Computed values

monoclinic Ta₂Cr₄Zn₃C₃ (space group C2/c)
functional: r2SCAN
density of states at the Fermi level: 0.24 per eV per atom

cubic V₆AlSn (space group Pm-3)
functional: r2SCAN
density of states at the Fermi level: 0.81 per eV per atom